Computed values

| Compound | Symmetry | System | experiment | Method | E_vac − E_CBM [eV] |
|---|---|---|---|---|---|
| rhombohedral C2HfSi(11-20) surface | R3m | thickness t = 6.6 Å | - | DFT-LDA | 3.10 |
| tetragonal N3Sc2Y(110) surface | I4/mmm | thickness t = 6.9 Å | - | GGA-PBE | 2.81 |
| SnS2 | - | neutral S vacancy in a sheet, 36-atom cell | - | GGA-PBEsol | 5.15 |
| t-hafnium dioxide(100) surface | - | thickness t = 14.4 Å | HfO2 (phase not stated): electron affinity = 2.7 eV | HSE06@PBE | 1.53 |
| ε-gallium(II) telluride | - | two-dimensional structure, layer count 1 | - | PBE+D3(BJ) | 3.79 |
| orthorhombic tetraindium triselenide (In4Se3) | Pnnm | (110) surface, thickness t = 9.3 Å | - | DFT-LDA | 4.68 |
| monoclinic GeN4Si2(010) surface | P21/m | thickness t = 5.9 Å | - | HSE03 | 4.20 |
| monoclinic As2GaIn(010) surface | Cm | thickness t = 8.3 Å | - | GGA-PBEsol | 3.96 |